Calculated properties

- Mg8Hg7CdSi16As32 (I-4): r2SCANh mean atomic volume 23.5 A^3/atom